DFT results

Compound & Symmetry & Case & Theory & Result \\
\hline
Rh & Fm-3m & atomic oxygen adsorbed on the (111) surface, unreconstructed, with the B step (close-packed, with a triangular microfacet), on the vicinal (332) surface with terraces 12.3 Å wide, one O per 8.0 Å of step, with O at the step, bonded to 2 Rh of the step's edge and 1 Rh of the step's foot & DFT (PBEsol) & vertical distance above the unrelaxed step edge -0.06 Å; lateral position relative to the bulk-terminated step edge (lower-terrace side positive) 1.25 Å; d_min(O-Rh) 1.96 Å \\
Mo & Im-3m & solute W on the (110) surface, unreconstructed, with the step along [1-11], on the vicinal (5 4 -1) surface with terraces 11.5 Å wide, one W per 8.1 Å of step, with W in place of a step-edge Mo atom & DFT (PBEsol) & vertical distance above the unrelaxed step edge -0.17 Å; lateral position relative to the bulk-terminated step edge (lower-terrace side positive) -0.11 Å; d_min(W-Mo) 2.50 Å \\
Cu & Fm-3m & atomic nitrogen adsorbed on the (100) surface, unreconstructed, with the step along [011], on the vicinal (9 -1 1) surface with terraces 11.4 Å wide, one N per 7.6 Å of step, with N at the step, bonded to 2 Cu of the step's edge and 2 Cu of the terrace & DFT (PBEsol) & vertical distance above the unrelaxed step edge 0.49 Å; lateral position relative to the bulk-terminated step edge (lower-terrace side positive) -1.27 Å; d_min(N-Cu) 1.88 Å \\
Ru & P63/mmc & adsorbed atomic C on the (0001) surface, unreconstructed, with the B step (close-packed, with a triangular microfacet), on the vicinal (01-19) surface with terraces 10.5 Å wide on average, between A and B steps in turn, one C per 8.1 Å of step, with C at the step, in an fcc hollow, bonded to 2 Ru of the step's edge and 1 Ru of the terrace & DFT (PBEsol) & vertical distance above the unrelaxed step edge 1.03 Å; lateral position relative to the bulk-terminated step edge (lower-terrace side positive) -0.63 Å; d_min(C-Ru) 1.89 Å \\
Pt & Fm-3m & adsorbed atomic S on the (111) surface, unreconstructed, with the B step (close-packed, with a triangular microfacet), on the vicinal (332) surface with terraces 12.8 Å wide, one S per 8.3 Å of step, with S at the step, in an hcp hollow, bonded to 1 Pt of the step's edge and 2 Pt of the terrace & DFT (PBEsol) & vertical distance above the unrelaxed step edge 1.56 Å; lateral position relative to the bulk-terminated step edge (lower-terrace side positive) -1.64 Å; d_min(S-Pt) 2.25 Å \\
Ag & Fm-3m & atomic chlorine adsorbed on the (111) surface, unreconstructed, with the A step (close-packed, with a square microfacet), on the vicinal (557) surface with terraces 14.1 Å wide, one Cl per 8.6 Å of step, with Cl at the step, in an fcc hollow, bonded to 1 Ag of the step's edge and 2 Ag of the terrace & DFT (PBEsol) & vertical distance above the unrelaxed step edge 1.91 Å; lateral position relative to the bulk-terminated step edge (lower-terrace side positive) -1.55 Å; d_min(Cl-Ag) 2.56 Å \\
Pd & Fm-3m & In solute atom at the (111) surface, unreconstructed, with the A step (close-packed, with a square microfacet), on the vicinal (557) surface with terraces 13.4 Å wide, one In per 8.2 Å of step, with In in place of a step-edge Pd atom & DFT (PBEsol) & vertical distance above the unrelaxed step edge 0.02 Å; lateral position relative to the bulk-terminated step edge (lower-terrace side positive) -0.04 Å; d_min(In-Pd) 2.74 Å \\